First-principles data

DFT (r2SCAN) predicts that C (Fd$\bar{3}$m) (under a constant hydrostatic pressure of 4 GPa, in tension along [100], other stresses relaxed, stress and strain counted from the hydrostatic state) (remark: past the first instability in r2SCAN) has a smallest carbon–carbon separation at maximum stress between atoms that were neighbours at zero strain of 1.77 Å and a maximum C-C distance at maximum stress among pairs that are neighbors at zero strain of 1.77 Å. transition-state theory on rev-vdW-DF2//r2SCAN+rVV10 predicts that the reaction Si2H6(g) + H* → Si2H5* + H2(g) (exchange with a surface group; the molecule's Si atom gives one of its own H atoms to the leaving group, and takes the surface's) at a surface Si atom that is rebonded to a step on H-terminated Si(001)-(2×1) stepped surface whose SB step edges are rebonded (4.73 nm² cell) (remark: not checked against measurements) has a log10 of the gas-surface reaction rate in s⁻¹ per free site at a reactant gas pressure of 1 Torr and 400 °C of -9.0, a log10 of the gas-surface reaction rate in s⁻¹ per free site at a reactant gas pressure of 1 Torr and 600 °C of -6.0, a log10 of the gas-surface reaction rate in s⁻¹ per free site at a reactant gas pressure of 1 Torr and 800 °C of -4.1, a log10 of the gas-surface reaction rate in s⁻¹ per free site at a reactant gas pressure of 1 Torr and 1000 °C of -2.7, a log10 of the rate constant in s⁻¹ from the adsorbed state at 400 °C of -1.1 and a log10 of the rate constant in s⁻¹ from the adsorbed state at 600 °C of 2.3. transition-state theory on r2SCAN+rVV10 predicts that (2,4-dimethylpentadienyl)(ethylcyclopentadienyl)ruthenium adsorbed on a full inhibitor layer of butanal (bound by butanal → C4H7O* + ½ H2; 5.6 per nm²), less one molecule per cell, on bare TiN(100) (1.78 nm² cell, gas at 10 Pa) (remark: not checked against measurements; with estimated vibrations) has a log10 θ$_{mol}$,eq (fractional, non-reactive) at 250 °C of -8.2. r2SCAN+rVV10 gives a surface Ir atom (bonded to H and 9 Ir; level with the adsorbate-free surface's top heavy atom; one of 6 alike) beside reacted RuCp2 (split into C10H8Ru (on Ir) and 2 × H (on Ir)) on clean Ir(111) surface (coverage 0.98 per nm²) (remark: other products may be lower) a d(Ir–H) of 1.89 Å, a minimum bond distance r$_{min}$(Ir–Ir) of 2.64 Å and a max. Ir-Ir bond distance of 2.77 Å.